Computed values

| formula | symmetry | method | remark | Pugh's ductility index (B/G) | longitudinal wave speed c_L [km s⁻¹] | v_t [km s⁻¹] | Debye sound velocity v_D [km s⁻¹] | θ_D [K] | lower limit of lattice thermal conductivity [W m⁻¹ K⁻¹] | measured |
|---|---|---|---|---|---|---|---|---|---|---|
| V8Ga2Al | C2/m | r²SCAN | metallic, and in good metals electrons carry most of the heat | 1.78 | 6.36 | 3.61 | 4.01 | 496 | 1.3 | - |
| FeLiSi2O6 pyroxene | P2_1/c, no. 14 | r2SCAN+U | - | 1.40 | 7.35 | 4.44 | 4.91 | 670 | 1.9 | - |
| Ir5Mg2B2As | P4/mbm, no. 127 | r²SCAN | metallic, and in good metals electrons carry most of the heat | 2.35 | 5.07 | 2.64 | 2.95 | 373 | 1.0 | - |
| Co2TiB4 | Immm, no. 71 | r²SCAN | metallic, and in good metals electrons carry most of the heat | 1.41 | 9.52 | 5.75 | 6.36 | 945 | 2.9 | - |
| GaZnCu2Ca | Imm2, no. 44 | r²SCAN | metallic, and in good metals electrons carry most of the heat | 4.62 | 4.12 | 1.69 | 1.91 | 219 | 0.62 | - |
| Ca2CuGe | P21/m | r²SCAN | metallic, and in good metals electrons carry most of the heat | 1.55 | 4.60 | 2.71 | 3.00 | 308 | 0.66 | - |
| PdRh5Te8 | F-43m | r²SCAN | metallic, and in good metals electrons carry most of the heat | 4.58 | 3.90 | 1.60 | 1.82 | 188 | 0.48 | - |
| La2BaS4 | Pnma, no. 62 | r2SCAN+rVV10 | - | 1.91 | 4.49 | 2.49 | 2.77 | 273 | 0.58 | - |
| Na3BN2 | P2_1/c, no. 14 | r²SCAN | - | 2.01 | 6.23 | 3.41 | 3.80 | 474 | 1.3 | - |
| GaZnY | P6_3/mmc, no. 194 | r²SCAN | metallic, and in good metals electrons carry most of the heat | 1.28 | 5.15 | 3.18 | 3.51 | 384 | 0.87 | - |
| GeS2 | I-42d, no. 122 | r²SCAN | - | 1.50 | 3.82 | 2.27 | 2.51 | 258 | 0.56 | GeS2 (amorphous): Debye temperature 170 K (low-temperature limit) |
| Ca3IrN3 | Cmcm | r²SCAN | - | 1.73 | 5.67 | 3.24 | 3.60 | 430 | 1.1 | - |